* unmodified molybdenum (110), ordered monolayer of the phosphonic acid C6H7O3P (R-PO(OH)2 → RPO3* + H2, R = phenyl): optB88-vdW on rev-vdW-DF2 geometries (remark: not checked against measurements; a small difference, which magnifies errors) reaction energy per additional molecule as coverage goes from 3.58 to 4.09 nm⁻² (negative if favourable) -3.8 eV, reaction energy per additional molecule as coverage goes from 4.09 to 4.77 nm⁻² (negative if favourable) -1.5 eV
* bare W(110) slab, inhibitor layer of p-toluidine (bound by toluidine → C7H8N* + ½ H2), cell footprint 1.48 nm²: optB88-vdW//r2SCAN+rVV10 (remark: r2SCAN+rVV10 missed its lab check on layers' densities and losses) reaction energy per newly adsorbed molecule as the surface density rises from 0 to 0.7 molecules/nm² -2.75 eV, reaction energy per newly adsorbed molecule as the surface density rises from 0.7 to 1.3 molecules/nm² -2.61 eV, reaction energy per newly adsorbed molecule as the surface density rises from 1.3 to 2 molecules/nm² -1.46 eV, reaction energy per newly adsorbed molecule as the surface density rises from 2 to 2.7 molecules/nm² 0.78 eV
* bare Cu(111), inhibitor layer of CF3COOH (bound by CF3COOH → C2O2F3* + ½ H2), 1.48 nm² cell: optB88-vdW//r2SCAN+rVV10 (remark: r2SCAN+rVV10 missed its lab check on layers' densities and losses) reaction energy per newly adsorbed molecule as the surface density rises from 0 to 0.7 molecules/nm² -0.74 eV, reaction energy per newly adsorbed molecule as the surface density rises from 0.7 to 1.3 molecules/nm² -0.83 eV, reaction energy per newly adsorbed molecule as the surface density rises from 1.3 to 2 molecules/nm² -0.83 eV, reaction energy per newly adsorbed molecule as the surface density rises from 2 to 2.7 molecules/nm² -0.83 eV, reaction energy per newly adsorbed molecule as the surface density rises from 2.7 to 3.4 molecules/nm² -0.87 eV, reaction energy per newly adsorbed molecule as the surface density rises from 3.4 to 4 molecules/nm² -0.96 eV
* (101) surface of α-cristobalite SiO2 with a single-silanol density of 4.9 nm⁻², ordered monolayer of the silanetriol C11H26O3Si (O-H* + R-Si(OH)3 → O-Si(OH)2R* + H2O, R = undecyl): r2SCAN+rVV10 on rev-vdW-DF2 geometries (remark: not checked against measurements; the silanes aren't cross-linked; a small difference, which magnifies errors) reaction energy per additional molecule as coverage goes from 2.45 to 4.90 nm⁻² (negative if favourable) -1.5 eV